When CoNi<sub>2</sub> in Immm is calculated with DFT-r2SCAN, the states at the Fermi level per eV per atom of its element (Co 3d) is 0.81 and the states at the Fermi level per eV per atom of its element (Ni 3d) is 0.58.

When MoFe<sub>2</sub> in Fd-3m is calculated with DFT-r2SCAN, the states at the Fermi level per eV per atom of its element (Mo 4d) is 1.33 and the states at the Fermi level per eV per atom of its element (Fe 3d) is 0.73.

When Ca<sub>6</sub>Cu<sub>2</sub>Sn in Immm is calculated with DFT-r2SCAN, the states at the Fermi level per eV per atom of its element (Ca 3d) is 0.42, the states at the Fermi level per eV per atom of its element (Cu 3d) is 0.042, the states at the Fermi level per eV per atom of its element (Sn 5s) is 0.012 and the states at the Fermi level per eV per atom of its element (Sn 5p) is 0.26.

When Gd<sub>2</sub>Pd<sub>2</sub>In in P4/mbm is calculated with DFT-r2SCAN, the states at the Fermi level per eV per atom of its element (Gd 5d) is 0.61, the states at the Fermi level per eV per atom of its element (Gd 4f) is 0.039, the states at the Fermi level per eV per atom of its element (Pd 4d) is 0.12, the states at the Fermi level per eV per atom of its element (In 5s) is 0.031 and the states at the Fermi level per eV per atom of its element (In 5p) is 0.57.

We ran DFT-r2SCAN on La<sub>2</sub>YO<sub>3</sub> in P-3m1 and found that its states at the Fermi level per eV per atom of its element (La 5d) is 0.92, its states at the Fermi level per eV per atom of its element (La 4f) is 0.21, its states at the Fermi level per eV per atom of its element (Y 4d) is 0.29 and its states at the Fermi level per eV per atom of its element (O 2p) is 0.070.

We ran DFT-r2SCAN on YAuGa in P6<sub>3</sub>/mmc and found that its states at the Fermi level per eV per atom of its element (Y 4d) is 0.58, its states at the Fermi level per eV per atom of its element (Au 5d) is 0.096, its states at the Fermi level per eV per atom of its element (Ga 4s) is 0.010 and its states at the Fermi level per eV per atom of its element (Ga 4p) is 0.42.

When ZrReSi2 in Pbam is calculated with DFT-r2SCAN, the states at the Fermi level per eV per atom of its element (Zr 4d) is 0.64, the states at the Fermi level per eV per atom of its element (Re 5d) is 0.93 and the states at the Fermi level per eV per atom of its element (Si 3p) is 0.15.

We ran DFT-r2SCAN on Ba2Pt3SnO12 in Cm and found that its states at the Fermi level per eV per atom of its element (Ba 5d) is 0.046, its states at the Fermi level per eV per atom of its element (Pt 5d) is 0.42, its states at the Fermi level per eV per atom of its element (Sn 5s) is 0.006, its states at the Fermi level per eV per atom of its element (Sn 5p) is 0.016 and its states at the Fermi level per eV per atom of its element (O 2p) is 0.27.

When LaMg<sub>2</sub>Ag<sub>2</sub>Sn<sub>2</sub> in R-3m is calculated with DFT-r2SCAN, the states at the Fermi level per eV per atom of its element (La 5d) is 0.78, the states at the Fermi level per eV per atom of its element (La 4f) is 0.095, the states at the Fermi level per eV per atom of its element (Ag 4d) is 0.029, the states at the Fermi level per eV per atom of its element (Sn 5s) is 0.018 and the states at the Fermi level per eV per atom of its element (Sn 5p) is 0.27.

When Sc6PtGa5 in Cmmm is calculated with DFT-r2SCAN, the states at the Fermi level per eV per atom of its element (Sc 3d) is 0.60, the states at the Fermi level per eV per atom of its element (Pt 5d) is 0.61, the states at the Fermi level per eV per atom of its element (Ga 4s) is 0.049 and the states at the Fermi level per eV per atom of its element (Ga 4p) is 0.21.

When La6Zn5Ga in Cmmm is calculated with DFT-r2SCAN, the states at the Fermi level per eV per atom of its element (La 5d) is 1.47, the states at the Fermi level per eV per atom of its element (La 4f) is 0.15, the states at the Fermi level per eV per atom of its element (Zn 3d) is 0.019, the states at the Fermi level per eV per atom of its element (Ga 4s) is 0.038 and the states at the Fermi level per eV per atom of its element (Ga 4p) is 0.77.

We ran r2SCAN+rVV10 on MnTi<sub>5</sub>Te<sub>10</sub> in P-1 and found that its states at the Fermi level per eV per atom of its element (Mn 3d) is 0.27, its states at the Fermi level per eV per atom of its element (Ti 3d) is 1.22, its states at the Fermi level per eV per atom of its element (Te 5s) is 0.006 and its states at the Fermi level per eV per atom of its element (Te 5p) is 0.14.

We ran r2SCAN+rVV10 on Rb2K3BaBr6 in C2/m and found that its states at the Fermi level per eV per atom of its element (Ba 5d) is 1.85 and its states at the Fermi level per eV per atom of its element (Br 4p) is 0.025.

We ran DFT-r2SCAN on Ca4AuSnN2 in Amm2 and found that its states at the Fermi level per eV per atom of its element (Ca 3d) is 0.097, its states at the Fermi level per eV per atom of its element (Au 5d) is 0.059, its states at the Fermi level per eV per atom of its element (Sn 5s) is 0.030, its states at the Fermi level per eV per atom of its element (Sn 5p) is 0.57 and its states at the Fermi level per eV per atom of its element (N 2p) is 0.095.

When NdPdGa in Pnma is calculated with DFT-r2SCAN, the states at the Fermi level per eV per atom of its element (Nd 5d) is 0.71, the states at the Fermi level per eV per atom of its element (Pd 4d) is 0.17, the states at the Fermi level per eV per atom of its element (Ga 4s) is 0.043 and the states at the Fermi level per eV per atom of its element (Ga 4p) is 0.64.

When Ni9Zn2Al in P4/mmm is calculated with DFT-r2SCAN, the states at the Fermi level per eV per atom of its element (Ni 3d) is 0.67, the states at the Fermi level per eV per atom of its element (Zn 3d) is 0.027 and the states at the Fermi level per eV per atom of its element (Al 3p) is 0.14.